First-principles data

formula  symmetry  case  functional  remark  ω_max(Γ) [cm-1]
SrCaBr2  R-3m  -1.5% uniaxial strain along [1-100]  BLYP  without LO-TO splitting  172
Na2TlInBr4  P2/m  -3% uniaxial strain along [100]  r2SCAN  without LO-TO splitting  158
CdTi2Cl4  C2/m  pressure: 2 GPa  LDA  without LO-TO splitting  419
RbCs2Bi  Fm-3m  -  PBEsol  without LO-TO splitting  64
ordered Ac2Se1.5S0.5Te  Cm  uniaxially strained by -0.5% along [010]  PBEsol  without LO-TO splitting  229
ordered HgSe0.75S0.25  Amm2  uniaxially strained by -1.5% along [010]  r2SCAN  without LO-TO splitting  233
Li2NaSb  R3m  -  MACE-MPA-0 (machine-learned potential)  without LO-TO splitting  394
SnIn2AgAu2  P-4m2  -1.5% (001) biaxial strain  r2SCAN  without LO-TO splitting  152